{"formula": "Nb2WMoSe8", "sg": "Imm2, no. 44", "xc": "LDA", "remark": "doubtful: it includes the strain energy of another functional's geometry", "formation energy [eV per atom]": -0.74}
{"formula": "C15 Pt2La", "xc": "PBEsol", "formation energy [eV per atom]": -1.08}
{"formula": "Fe4Nb4Si7", "sg": "I4/mmm, no. 139", "xc": "PBE", "formation energy [eV per atom]": -0.61}
{"formula": "InBiOTe", "sg": "P4/nmm, no. 129", "xc": "PBEsol", "formation energy [eV per atom]": -0.52}
{"formula": "Ca2ZnBi2", "sg": "Ibam", "xc": "PBE", "formation energy [eV per atom]": -0.64}
{"formula": "MgZn2O3", "sg": "P63mc", "xc": "PBEsol", "formation energy [eV per atom]": -1.86}
{"formula": "211 MAX phase Nb2AlC", "xc": "PBEsol", "formation energy [eV per atom]": -0.59}
{"formula": "TaNb2CN2", "sg": "Immm", "xc": "MACE-MPA-0 (machine-learned potential)", "formation energy [eV per atom]": -0.82}
{"formula": "magnesium silicon nitride", "sg": "P-6m2, no. 187", "xc": "PW91", "formation energy [eV per atom]": 0.30}
{"formula": "PbBiO3", "sg": "Pm-3m, no. 221", "xc": "PBEsol", "formation energy [eV per atom]": -0.97}
{"formula": "PbSb2Te4", "sg": "I-4m2, no. 119", "xc": "PET-OMat-S (machine-learned potential)", "formation energy [eV per atom]": -0.10}
{"formula": "HfVO4", "sg": "I-4m2, no. 119", "xc": "LAK", "remark": "doubtful: it includes the strain energy of another functional's geometry", "formation energy [eV per atom]": -3.24}
{"formula": "W3MoO12", "sg": "R-3", "xc": "PBE", "formation energy [eV per atom]": -2.08}
{"formula": "Sn3SSeTe", "sg": "P3m1", "xc": "LDA", "formation energy [eV per atom]": -0.40}
{"formula": "B2NP", "sg": "P-6m2", "xc": "SCAN", "remark": "doubtful: it includes the strain energy of another functional's geometry", "formation energy [eV per atom]": 0.06}
{"formula": "Ni6Sn2BiSb", "sg": "Pmm2, no. 25", "xc": "SCAN", "remark": "doubtful: it includes the strain energy of another functional's geometry", "formation energy [eV per atom]": -0.04}
{"formula": "AgCu5Al2", "sg": "Amm2, no. 38", "xc": "RPBE", "remark": "doubtful: it includes the strain energy of another functional's geometry", "formation energy [eV per atom]": -0.11}
{"formula": "Lu4PtCd", "sg": "F-43m", "xc": "SevenNet-0 (machine-learned potential)", "formation energy [eV per atom]": -0.64}
{"formula": "Mg5In3", "sg": "P3m1", "xc": "PET-OMat-S (machine-learned potential)", "formation energy [eV per atom]": -0.02}
{"formula": "TiNbN2", "sg": "C2/m, no. 12", "xc": "PET-MAD-S 1.6 (machine-learned potential)", "formation energy [eV per atom]": -1.59}
{"formula": "PbHgSeTe", "sg": "P3m1, no. 156", "xc": "r²SCAN", "remark": "doubtful: it includes the strain energy of another functional's geometry", "formation energy [eV per atom]": -0.26}
{"formula": "diniobium pentoxide", "sg": "Pbam, no. 55", "xc": "WC", "remark": "doubtful: it includes the strain energy of another functional's geometry", "formation energy [eV per atom]": -2.68, "lab value": "Nb2O5 (phase not stated): formation enthalpy = -455.2 kcal/mol (298 K, combustion calorimetry)"}
{"formula": "Bi3MnO6", "sg": "P31c", "xc": "PBE+U", "formation energy [eV per atom]": -1.50}
{"formula": "CaZnCl4", "case": "sheet", "xc": "PET-OMat-S (machine-learned potential)", "formation energy [eV per atom]": -1.89}
{"formula": "Cd2BeSe3", "sg": "P3m1", "xc": "PET-OMAD-S (machine-learned potential)", "formation energy [eV per atom]": -0.55}
{"formula": "PtCuGa2", "sg": "P4/mmm", "xc": "PBE", "formation energy [eV per atom]": -0.27}
{"formula": "TiSiC2", "sg": "P3m1, no. 156", "xc": "LDA", "remark": "doubtful: it includes the strain energy of another functional's geometry", "formation energy [eV per atom]": -0.12}
{"formula": "MoNbS4", "sg": "P-6m2, no. 187", "xc": "SevenNet-l3i5 (machine-learned potential)", "remark": "doubtful: it includes the strain energy of another functional's geometry", "formation energy [eV per atom]": -0.91}
{"formula": "silicon(IV) oxide", "sg": "P6222, no. 180", "xc": "PBEsol", "formation energy [eV per atom]": -2.87, "lab value": "SiO2 (phase not stated): formation enthalpy = -910.9 kJ/mol (298 K)"}
{"formula": "Fe3CoB4", "sg": "Imm2", "xc": "MACE-MPA-0 (machine-learned potential)", "formation energy [eV per atom]": -0.37}
{"formula": "Ag2TaSbO6", "sg": "R-3, no. 148", "xc": "AM05", "formation energy [eV per atom]": -1.38}
{"formula": "Cs2BiSbO4", "sg": "P1, no. 1", "xc": "MACE-MPA-0+D3(BJ) (machine-learned potential)", "formation energy [eV per atom]": -1.62}